First-principles data

When the gas-phase reaction ZnMe(NHiPr) → ZnHMe + HN=CMe2 is calculated with ωB97M(2)//PBE0-D3(BJ) (remark: not checked against measurements), the ΔH‡_298K for a single step is 161.7 kJ mol⁻¹.
We ran ωB97M(2)//PBE0-D3(BJ) on the gas-phase reaction SiCl3(OiPr) → SiCl3(OH) + propene (remark: not checked against measurements) and found that its ΔH‡_298K for a single step is 224.1 kJ mol⁻¹.
When the gas-phase reaction Ru(chd)(CO)2 + SiF(OH)(OSiH3)2 → RuH(OSiF(OSiH3)2)(chd)(CO)2 (second reactant: a molecular model of a silanol beside a fluoride; surface modeled: silica; chd: 1,3-cyclohexadiene) is calculated with r²SCAN-D4//ωB97X-D3(BJ) (remark: not checked against measurements; part of the path wasn't followed, so the barrier may be higher), the enthalpy barrier at 298 K with respect to the free reactants on the singlet potential energy surface is 52.9 kJ mol⁻¹.
We ran r²SCAN-D4//ωB97X-D3(BJ) on gas-phase H₂ activation by CuI through oxidative addition to yield CuH₂I (remark: the same calculation in ωB97M-V missed its lab check on activation energies) and found that its enthalpy of activation at 298 K (triplet pathway, from separated reactants) is 243.0 kJ mol⁻¹.
When the gas-phase silylation reaction SiCl(CH₃)₃ + Si₂H₆ → CH₃SiCl(CH₃)SiH₃ + SiH₃CH₃ is calculated with CCSD(T)//ωB97X-D3(BJ) (remark: not checked against measurements), the enthalpy barrier at 298 K with respect to the free reactants on the singlet potential energy surface is 346.1 kJ mol⁻¹.
We ran rev-vdW-DF2//PBE0-D3(BJ) on the gas-phase reaction Cu(Me-amd) → CuH + CH3NC(CH3)NCH2 (Me-amd: N,N'-dimethylacetamidinate) (remark: the same calculation in ωB97M-V missed its lab check on main-group barriers; the saddle lies below the separated products) and found that its activation enthalpy ΔH‡ at 298 K, one step is 22.2 kJ mol⁻¹.
We ran ωB97M(2)//PBE0-D3(BJ) on the gas-phase reaction V(OMe)4 + NH3 → V(NH2)(OMe)3 + MeOH (remark: not checked against measurements; the barrier from the reactants' complex may be much higher) and found that its single-step enthalpy barrier at 298 K from separated reactants is 51.3 kJ mol⁻¹.
When the gas-phase reaction GeEt4 + NH3 → GeEt3(NH2) + C2H6 is calculated with CCSD(T)//PBE0-D3(BJ) (remark: not checked against measurements; the barrier from the reactants' complex may be much higher), the single-step enthalpy barrier at 298 K from separated reactants is 238.7 kJ mol⁻¹.
We ran ωB97M(2)//PBE0-D3(BJ) on the gas-phase reaction Ti(OMe)3(OEt) → TiH(OMe)3 + MeCHO (remark: not checked against measurements; the saddle lies below the separated products) and found that its ΔH‡_298K for a single step is 203.2 kJ mol⁻¹.
We ran ωB97M(2)//PBE0-D3(BJ) on the gas-phase reaction NbF5 + H2 → NbHF4 + HF (remark: not checked against measurements; the saddle lies below the separated products) and found that its single-step enthalpy barrier at 298 K from separated reactants is 152.7 kJ mol⁻¹.
We ran ωB97M-V//PBE0-D3(BJ) on the gas-phase reaction Be(OtBu)2 → Be(OH)(OtBu) + Me2C=CH2 (remark: not checked against measurements) and found that its ΔH‡_298K for a single step is 255.8 kJ mol⁻¹, its Δ‡G (one step, 298 K, 1 bar) is 252 kJ mol⁻¹, its Δ‡G (one step, 500 K, 1 bar) is 250 kJ mol⁻¹ and its Δ‡G (one step, 700 K, 1 bar) is 247 kJ mol⁻¹.
When the gas-phase reaction GaMe2(vinyl) → GaHMe2 + C2H2 is calculated with PBE0-D3(BJ) (remark: not checked against measurements), the ΔH‡_298K for a single step is 215.1 kJ mol⁻¹ and the ΔS‡ (298 K, 1 bar), one step is -15 J/(mol K).
When the gas-phase oxidative addition Rh(C2H4)(acac) + H2O → RhH(C2H4)(acac)(OH) (acac: acetylacetonate) is calculated with r²SCAN-D4//ωB97X-D3(BJ) (remark: the same calculation in ωB97M-V missed its lab check on activation energies), the enthalpy barrier at 298 K with respect to the free reactants on the singlet potential energy surface is -25.6 kJ mol⁻¹.
We ran ωB97M(2)//PBE0-D3(BJ) on the gas-phase reaction B(NiPr2)3 → BH(NiPr2)2 + iPrN=CMe2 (remark: not checked against measurements) and found that its ΔH‡_298K for a single step is 256.2 kJ mol⁻¹.
When the gas-phase reaction Zr(MeCp)(OiPr)3 → Zr(MeCp)H(OiPr)2 + Me2CO is calculated with r²SCAN-D4//ωB97M-V (remark: not checked against measurements; the saddle lies below the separated products), the ΔH‡_298K for a single step is 181.2 kJ mol⁻¹.
When the gas-phase reaction MoO2Br2 + cyclo[OSiH2OSiH2OSiH2] → MoO2(OSiH2OSiH2OSiH2Br)Br (second reactant: a molecular model of a siloxane ring of three Si; surface modeled: silica) is calculated with r²SCAN-D4//ωB97X-D3(BJ) (remark: not checked against measurements), the enthalpy barrier at 298 K with respect to the free reactants on the singlet potential energy surface is 87.1 kJ mol⁻¹.
When the gas-phase reaction HfCpCl3 + SiH3NHSiH3 → Hf(N(SiH3)2)Cl3 + CpH (second reactant: a molecular model of an imide bridge; surface modeled: silicon nitride) is calculated with ωB97M-V//ωB97X-D3(BJ) (remark: not checked against measurements; another of the model's groups binds in the highest saddle, which may lie too low), the enthalpy barrier at 298 K with respect to the free reactants on the singlet potential energy surface is 120.1 kJ mol⁻¹.
We ran ωB97M(2)//PBE0-D3(BJ) on the gas-phase reaction FeCp2 + H2O → FeCp(OH) + CpH (remark: not checked against measurements; the saddle lies below the separated products; far from the other functionals; the products need a change of spin; the barrier from the reactants' complex may be much higher) and found that its single-step enthalpy barrier at 298 K from separated reactants is 316.8 kJ mol⁻¹.
When the gas-phase reaction Si(CH3)3(N(C(CH3)(NCH(CH3)2))(CH(CH3)2)) → CH3CH(CH3)NC(CH3)NC(CH3)CH3 + SiH(CH3)3 is calculated with r²SCAN+rVV10//PBE0-D3(BJ) (remark: the same calculation in ωB97M-V missed its lab check on main-group barriers), the activation enthalpy ΔH‡ at 298 K, one step is 209.4 kJ mol⁻¹.
When the gas-phase reaction V(OiPr)4 + NH3 → V(NH2)(OiPr)3 + iPrOH is calculated with r²SCAN-D4//PBE0-D3(BJ) (remark: not checked against measurements; the barrier from the reactants' complex may be much higher), the single-step enthalpy barrier at 298 K from separated reactants is 56.9 kJ mol⁻¹.
We ran RPBE//PBE0-D3(BJ) on the gas-phase reaction AlH2Cl → AlCl + H2 (remark: the same calculation in ωB97M-V missed its lab check on main-group barriers) and found that its activation enthalpy ΔH‡ at 298 K, one step is 282.8 kJ mol⁻¹.
We ran CCSD(T)//PBE0-D3(BJ) on the gas-phase reaction GaMe2(OiPr) + H2O → GaMe2(OH) + iPrOH (remark: not checked against measurements; the saddle lies below the separated products; the reactants first form a complex; the barrier from the reactants' complex may be much higher) and found that its single-step enthalpy barrier at 298 K from separated reactants is -36.3 kJ mol⁻¹.
We ran ωB97M(2)//PBE0-D3(BJ) on the gas-phase reaction SiMeCl3 + H2O → SiMeCl2(OH) + HCl (remark: not checked against measurements; the barrier from the reactants' complex may be much higher) and found that its single-step enthalpy barrier at 298 K from separated reactants is 81.1 kJ mol⁻¹.
We ran r²SCAN-D4//ωB97X-D3(BJ) on the bimolecular gas-phase insertion step SiCl₂ + WOF₄ → WO(SiCl₂F)F₃ (remark: the same calculation in ωB97M-V missed its lab check on activation energies) and found that its enthalpy barrier at 298 K with respect to the free reactants on the singlet potential energy surface is -26.3 kJ mol⁻¹.
When the gas-phase reaction RhF3 + SiH4 → RhHF2 + SiH3F is calculated with ωB97M(2)//ωB97M-V (remark: not checked against measurements; the reactants first form a complex; oxidative addition wasn't searched), the single-step enthalpy barrier at 298 K from separated reactants is -53.6 kJ mol⁻¹.
When the gas-phase reaction ZrCp2Me2 + NH3 → ZrCpMe2(NH2) + CpH is calculated with CCSD(T)//PBE0-D3(BJ) (remark: not checked against measurements; the barrier from the reactants' complex may be much higher), the single-step enthalpy barrier at 298 K from separated reactants is 158.0 kJ mol⁻¹.
We ran CCSD(T)//PBE0-D3(BJ) on the gas-phase reaction Si(nPr)Cl3 + HF → SiFCl3 + C3H8 (remark: not checked against measurements; the barrier from the reactants' complex may be much higher) and found that its single-step enthalpy barrier at 298 K from separated reactants is 179.7 kJ mol⁻¹.
We ran PBE0-D3(BJ) on the gas-phase reaction ZnMe(OEt) → ZnMe(OH) + C2H4 (remark: not checked against measurements) and found that its ΔH‡_298K for a single step is 245.9 kJ mol⁻¹ and its ΔS‡ (298 K, 1 bar), one step is 0 J/(mol K).
We ran ωB97M-V//ωB97X-D3(BJ) on the gas-phase reaction HN(CH3)2 + SiH(OSiH3)3 → H2 + Si(OSiH3)3(N(CH3)2) (second reactant: a molecular model of a hydride; surface modeled: silica) (remark: not checked against measurements) and found that its enthalpy barrier at 298 K with respect to the free reactants on the singlet potential energy surface is 101.1 kJ mol⁻¹.
When the gas-phase reaction La(OiPr)3 + H2O → La(OH)(OiPr)2 + iPrOH is calculated with ωB97M(2)//PBE0-D3(BJ) (remark: not checked against measurements; the saddle lies below the separated products; the reactants first form a complex; the barrier from the reactants' complex may be much higher), the single-step enthalpy barrier at 298 K from separated reactants is -64.2 kJ mol⁻¹.
When the gas-phase reaction Mo((CH3)3CN)2Cl2 → Mo((CH3)3CN)(NH)Cl2 + CH3C(CH2)CH3 is calculated with r²SCAN-D4//PBE0-D3(BJ) (remark: the same calculation in ωB97M-V missed its lab check on main-group barriers), the activation enthalpy ΔH‡ at 298 K, one step is 221.6 kJ mol⁻¹.
We ran ωB97M-V//ωB97X-D3(BJ) on the gas-phase protolysis SiHCl3 + CH3OH → SiCl3OCH3 + H2 (remark: this method missed its lab check on activation energies) and found that its enthalpy barrier at 298 K with respect to the free reactants on the singlet potential energy surface is 114.3 kJ mol⁻¹.